transition-state theory on optB88-vdW//r2SCAN+rVV10 predicts that the reaction Hf(NMe2)4 → HfC8H24N4(H)* (in which the surface's O-H bond parts, with what it took from the surface in brackets; Hf(NMe2)4 = tetrakis(dimethylamido)hafnium) at a full inhibitor layer of butyltrihydroxysilane (bound by Si(nBu)(OH)3 + OH* → SiC4H11O3* + H2O; 4.2 per nm²) on amorphous HfO2 film surface with an areal OH density of 6.7/nm² (1.19 nm² slab cell, gas phase at 10 Pa) (remark: not checked against measurements; from a constrained structure, not a true saddle; one patch of a glass that a learned potential made; the reference layer relaxed to a lower form; the top may be a constrained point on the way into the layer; with estimated vibrations) has a log10 of the rate constant of the reaction from the adsorbed state in s⁻¹ (250 °C) of -1.7.